Calculations on BeCdGeO4 in I-4 with DFT-PBEsol yield a heat of formation of -1.9 eV atom⁻¹.
With DFT-HSE06, we obtain for hexagonal Pb3S2Se in P63/mmc, #194 (remark: doubtful: it includes the strain energy of another functional's geometry) a heat of formation of -0.5 eV atom⁻¹.
Calculations on cubic CaYSe2 in Fd-3m, #227 with DFT-r2SCAN yield a heat of formation of -2.2 eV atom⁻¹.
With OFR2, we obtain for CsNaCd2Sb2 in P-3m1 (remark: doubtful: it includes the strain energy of another functional's geometry) a heat of formation of -0.4 eV atom⁻¹.
Calculations on rhombohedral In4B3N2As5 in R3m, #160 with PET-OMat-S (machine-learned potential) yield a heat of formation of 0.2 eV atom⁻¹.
With TPSS, we obtain for rhombohedral Hf2Mo2TiO10 in R3m, #160 (remark: doubtful: it includes the strain energy of another functional's geometry) a heat of formation of -2.7 eV atom⁻¹.
Calculations on orthorhombic Al5N3PAs in C2221, #20 with DFT-r2SCAN yield a heat of formation of -1.0 eV atom⁻¹.
With DFT-HSE06, we obtain for monoclinic WMo2O8 in C2/m, #12 (remark: doubtful: it includes the strain energy of another functional's geometry) a heat of formation of -1.9 eV atom⁻¹.
With MACE-MPA-0 (machine-learned potential), we obtain for CuSc2AlO5 in P3m1 (remark: doubtful: it includes the strain energy of another functional's geometry) a heat of formation of -2.6 eV atom⁻¹.
Calculations on tetragonal Nb7Si in I4/mmm, #139 with vdW-DF-cx (remark: doubtful: it includes the strain energy of another functional's geometry) yield a heat of formation of -0.1 eV atom⁻¹.
Calculations on C6H17SbN2O5 in P-1 with PBEsol+D3(BJ) (remark: doubtful: it includes the strain energy of another functional's geometry) yield a heat of formation of -0.5 eV atom⁻¹.
Calculations on NbTiN in P4/nmm with BEEF-vdW yield a heat of formation of -0.8 eV atom⁻¹.
Calculations on Lu3IrCo2 in P-3m1 with DFT-r2SCAN (remark: doubtful: it includes the strain energy of another functional's geometry) yield a heat of formation of -0.5 eV atom⁻¹.
With mBEEF, we obtain for tetragonal CeIrAl4Sn2 in P4/mmm, #123 a heat of formation of -0.5 eV atom⁻¹.
With SevenNet-l3i5 (machine-learned potential), we obtain for TaSe2 in P42/mnm a heat of formation of -0.6 eV atom⁻¹.
Calculations on Ti3Ni5Al2 in P4/mmm with DFT-PBEsol yield a heat of formation of -0.5 eV atom⁻¹.
With r²SCAN+rVV10, we obtain for trigonal NbSn4S8Se2 in P3m1, #156 a heat of formation of -0.6 eV atom⁻¹.
With r²SCAN+SOC, we obtain for Ta3Ru4Zn in R-3m a heat of formation of -0.5 eV atom⁻¹.
With DFT-HSE06, we obtain for cubic Ga4SbBi3 in P-43m, #215 (remark: doubtful: it includes the strain energy of another functional's geometry) a heat of formation of -0.1 eV atom⁻¹.
Calculations on monoclinic PdAuAg2Sn6 in P2, #3 with mBEEF (remark: doubtful: it includes the strain energy of another functional's geometry) yield a heat of formation of -0.1 eV atom⁻¹.
Calculations on orthorhombic Ga3AlPAs3 in Pmm2, #25 with DFT-PBEsol yield a heat of formation of -0.4 eV atom⁻¹.
Calculations on orthorhombic ScHfPd4Si2 in Amm2, #38 with DFT (LDA) (remark: doubtful: it includes the strain energy of another functional's geometry) yield a heat of formation of -0.9 eV atom⁻¹.
Calculations on rhombohedral Mo2SnC in R3m, #160 with DFT-PBEsol yield a heat of formation of 0.0 eV atom⁻¹.
Calculations on rhombohedral Mn2Sb3 in R-3c, #167 with DFT-HSE06 (remark: doubtful: it includes the strain energy of another functional's geometry) yield a heat of formation of 0.2 eV atom⁻¹.